Calculations on the aqueous oxidation of the Si-H bond of Si-H at a corner of a ten-atom cage cut from silicon and capped with H, as on a (111) face (a cluster model of silicon) by H2O2 (3 further explicit waters, etchant at 1 mol/L, multistep oxidation) with B3LYP-D4/C-PCM (remark: this method missed its lab check) yield a Gibbs energy rise at 25 °C (between the two points that set ωB97M-V's barrier) of 143.5 kJ/mol.

Calculations on a Zn atom occupying a Sn lattice site in cassiterite (SnO₂) (charge -2) with DFT (r2SCAN) yield a Bader charge of O (mean over 6 atoms 2.1 Å from the defect's centre) of -1.28 e, a Bader charge of Sn (mean over 2 atoms 3.1 Å from the defect's centre) of 2.57 e, a Bader charge of O (mean over 4 atoms 3.6 Å from the defect's centre) of -1.30 e and a Bader charge of Sn (mean over 3 atoms 3.7 Å from the defect's centre) of 2.57 e.

Calculations on a freestanding (001)-oriented monoclinic Hf₀.₅Zr₀.₅O₂ (P21/c) thin film with a thickness of 6 cation layers (Hf and Zr in alternate planes, in-plane lattice relaxed, with areas as cut, bare) with r2SCAN on r2SCAN+rVV10 geometries (remark: not checked against measurements) yield an energy of the crystal that it was cut from relative to the bulk monoclinic (P21/c) phase of 0.3 meV per cation.

With B2GP-PLYP-D3(BJ)//ωB97X-D3(BJ), we obtain for the gas-phase dissociative electron attachment e⁻ + Ru(EtCp)2 → Ru(EtCp) + EtCp⁻ (remark: not checked against measurements) a thermochemical threshold energy at 0 K of 4.59 eV.

Calculations on an In atom (bonded to 5 O; 2.75 Å from the defect) at an O vacancy holding two H (charge +2; as one H on metal and a hydroxyl; the missing O was bonded to 1 Ga and 2 Zn; nearest metals Ga at 1.8 Å, Zn at 2.5 Å, Zn at 2.8 Å, In at 3.1 Å and Ga at 3.7 Å) in low-density amorphous InGaZnO₄ (4.75 g/cm³) with DFT (r2SCAN) (remark: such values missed their lab check, which had only other elements; a learned potential made the glass) yield a quadrupole coupling C_Q of ¹¹⁵In of 198 MHz and a field-gradient asymmetry η of 0.63.

With hybrid DFT (HSE06), we obtain for oxygen interstitial close to the SiO₂/Si₃N₄ interface (2.9 Å into the amorphous Si3N4 from interface 1, bonded to 2 Si at charge +1, bonded to 2 Si at charge -2) (remark: one site in one model) a net spin moment (charge state 0) of 0.00 μB, a length of the O atom's shortest bond, to Si (charge state 0) of 1.613 Å and an intrinsic atomic orbital (IAO) charge of the O atom (charge state 0) of -0.90 e.

With transition-state theory on rev-vdW-DF2//r2SCAN+rVV10, we obtain for the reaction Ru(tmm)(CO)3 → C7H5O3Ru* + H* (by C-H scission; Ru(tmm)(CO)3 = tricarbonyl(trimethylenemethane)ruthenium) at a full inhibitor layer of ethanethiol (bound by EtSH → C2H5S* + ½ H2; 6.3 per nm²) on pristine Ru(0001) (1.57 nm² cell, gas at 10 Pa) (remark: not checked against measurements; a higher saddle may lie on the way; assumes that the H is carried off; the inhibitors move aside, over an unknown barrier; with estimated vibrations) a log10 of the net rate per site in s⁻¹, ignoring competing reactions (150 °C) of -34.1, a log10 of the net rate per site in s⁻¹, ignoring competing reactions (250 °C) of -27.9 and a log10 of the net rate per site in s⁻¹, ignoring competing reactions (350 °C) of -23.6.

Calculations on a Mg substitutional in cubic C (space group Fd3̄m) (in its lowest form at each charge) with DD-r2SCAN yield a relaxation volume (charge 0) of 10.6 Å³, a slope of the formation energy with tensile biaxial strain in the (001) plane (charge 0, minimum over orientations) of -595 meV/%, a slope of the formation energy with tensile biaxial strain in the (001) plane (charge 0, maximum over orientations) of -536 meV/%, a slope of the formation energy with tensile strain under uniaxial stress along [110] (charge 0, minimum over orientations) of -324 meV/% and a slope of the formation energy with tensile strain under uniaxial stress along [110] (charge 0, maximum over orientations) of -265 meV/%.